[harmonic transition-state theory on RPBE//rev-vdW-DF2] elementary step *H2 → 2 *H on Ru(10-15) in the presence of 2.4 adsorbed EtCp per nm², slab area 1.69 × 10⁻¹⁴ cm² per cell (remark: it may split as it lands): log10(k1/s⁻¹), forward step, T = 200 °C = 10.9, log10(k1/s⁻¹), forward step, T = 300 °C = 11.3, log10(k1/s⁻¹), forward step, T = 400 °C = 11.6